{"formula": "amorphous HfO2 loaded with 10.0 nm⁻² HF, starting from the bare surface", "case": "recoil ejection of HF from the surface, kick along the outward normal to the group HF as a whole, which has 1 F-Hf bond to the surface and whose F lies 1.84 Å below the highest atom, 1.19 nm² cell at 0 K, one trajectory after a recoil of 1.57 eV", "xc": "r2SCAN molecular dynamics", "remark": "may be off, as the trajectory didn't conserve energy well; a learned potential made the glass", "largest displacement in the slab (as the HF comes clear) [Å]": 0.42}
{"formula": "H-capped Si0.5Ge0.5(100)-(2×1) surface (one H per dimer atom) in which 3.3 H per nm² have been exchanged for Cl", "case": "recoil ejection of SiCl from the surface, kick along the outward normal to the group SiCl as a whole, which has 3 Si-Ge bonds to the surface and whose Si lies 1.93 Å below the highest atom, 1.22 nm² cell at 0 K, one trajectory after a recoil of 8.046 eV", "xc": "r2SCAN molecular dynamics", "largest displacement in the slab (as the SiCl comes clear) [Å]": 1.06}